wurtzite gallium(III) nitride in P6$_3$mc, ($\mathrm{V_{N}}$ + $\mathrm{Ge_{Ga}}$) complex, ground-state configuration in each charge state; HSE (remark: the pair may not be bound; not checked against measurements); relaxation volume for q = +2, E$_F$ at the VBM 1.5 Å³; relaxation volume for q = +2, E$_F$ at the CBM 13.7 Å³; ∂E^f/∂ε$_{biax}$, (001) plane, tensile ε > 0, q = +2, E$_F$ = VBM -65 meV/%; rate of change of the formation energy with uniaxial-stress tensile strain along [100], q = +2, Fermi energy at the valence band edge, lowest value over orientations -30 meV/%; max ∂E$_{form}$/∂ε for [100] uniaxial stress, tension positive, maximum taken over orientations, charge state q = +2, ε$_F$ = VBM -18 meV/%
monoclinic HfO2 in P21/c, Tc on Hf's site, in its lowest form at each charge; r²SCAN (remark: not checked against measurements); relaxation volume for q = -1, E$_F$ at the VBM 2.2 Å³; relaxation volume for q = -1, E$_F$ at the CBM 1.3 Å³
4H-silicon carbide in P6$_3$mc, ($\mathrm{H_{i}}$ + $\mathrm{C_{i}}$) complex, ground-state configuration in each charge state; HSE (remark: not checked against measurements); relaxation volume in charge state 0 14.3 Å³; dE_f/dε for biaxial strain in the (001) plane, tension positive, q = 0 -401 meV/%; strain derivative of the defect formation energy for uniaxial stress along [100] (tensile strain positive), charge state 0, minimum over defect orientations -214 meV/%; highest slope of formation energy vs. tensile strain among defect orientations, uniaxial stress along [100], charge 0 -48 meV/%
diamond cubic Si in Fd-3m, vacancy of Si next to interstitial F, in its lowest form at each charge; HSE; relaxation volume in charge state 0 -5.4 Å³; minimum dE_f/dε over defect orientations for biaxial tensile strain in the (001) plane, charge state 0 -21 meV/%; maximum dE_f/dε over defect orientations for biaxial tensile strain in the (001) plane, charge state 0 165 meV/%; strain derivative of the defect formation energy for uniaxial stress along [110] (tensile strain positive), charge state 0, minimum over defect orientations -35 meV/%; highest slope of formation energy vs. tensile strain among defect orientations, uniaxial stress along [110], charge 0 187 meV/%
hexagonal lanthanum(III) oxide in P$\bar{3}$m1, $\mathrm{Sc_{La}}$ defect, ground-state configuration in each charge state; HSE (remark: not checked against measurements); relaxation volume for q = +1, E$_F$ at the VBM -2.1 Å³; relaxation volume for q = +1, E$_F$ at the CBM -1.3 Å³
orthorhombic nickel monosilicide in Pnma, $\mathrm{Ir_{Ni}}$ defect; r²SCAN; relaxation volume V$_{rel}$ calculated with a supercell of 192 lattice sites 5.8 Å³; nearest defect atom–Si distance 2.34 Å; Bader charge of the Ir defect atom -1.93 e
fcc nickel, $\mathrm{Ru_{Ni}}$ defect; RPBE (remark: this method missed its lab check); trace of the relaxation volume tensor 3.8 Å³; rate of change of formation energy with (111) in-plane biaxial tensile strain -60 meV/%; slope of defect formation energy vs. axial tensile strain, uniaxial stress in the [100] direction -12 meV/%
alpha-aluminium oxide in R$\bar{3}$c, ($\mathrm{H_{i}}$ + $\mathrm{V_{O}}$) complex, ground-state configuration in each charge state; HSE (remark: not checked against measurements); relaxation volume for q = -1, E$_F$ at the VBM 4.6 Å³; relaxation volume for q = -1, E$_F$ at the CBM -3.6 Å³; ∂E^f/∂ε$_{biax}$, (001) plane, tensile ε > 0, q = -1, E$_F$ = VBM -285 meV/%; rate of change of the formation energy with uniaxial-stress tensile strain along [100], q = -1, Fermi energy at the valence band edge, lowest value over orientations -160 meV/%; max ∂E$_{form}$/∂ε for [100] uniaxial stress, tension positive, maximum taken over orientations, charge state q = -1, ε$_F$ = VBM -15 meV/%
β-silicon nitride in P6$_3$/m, $\mathrm{Fe_{i}}$ defect, lowest-energy structure on the migration pathway; GGA-PBEsol (remark: not checked against measurements); relaxation volume in charge state 0 1.1 Å³
B20 cobalt monosilicide, vanadium substituting for cobalt; r²SCAN (remark: not checked against measurements); trace of the relaxation volume tensor 7.6 Å³; local moment of the impurity atom 1.6 μ_B; change in total magnetic moment due to the defect 4.8 μ_B; rate of change of formation energy with (001) in-plane biaxial tensile strain -144 meV/%; slope of defect formation energy vs. axial tensile strain, uniaxial stress in the [100] direction -52 meV/%
tetragonal titanium trialuminide in I4/mmm, off-center O on the Al site, D0_22-ordered, aluminum site at Wyckoff 2b; r²SCAN; relaxation volume V$_{rel}$ calculated with a supercell of 256 lattice sites 2.3 Å³; nearest defect atom–Al distance 1.86 Å; displacement of the O defect atom from its site center 1.24 Å
monoclinic IGZO in P2/m, ($\mathrm{Zn_{Ga}}$ + $\mathrm{Zn_{Ga}}$) complex, cation-ordered structure, lowest-energy configuration for each charge state; HSEsol (remark: not checked against measurements); relaxation volume for q = -1, E$_F$ at the VBM 4.6 Å³; relaxation volume for q = -1, E$_F$ at the CBM 0.9 Å³